Simulation summary

At the DFT-r2SCAN level, orthorhombic Cs$_{3}$KNa$_{8}$(BO$_{3}$)$_{4}$ [Pmm2] shows a ΔE$_{f}$ of -2.13 eV atom⁻¹.
According to a search for hops corrected in HSE06 (with a learned potential, which alone relaxed some or all structures), t-lithium manganese(III) oxide (ion: Li, by: vacancy, directions: 3) has a HSE06 migration energy for three-dimensional vacancy-mediated Li diffusion of 0.24 eV.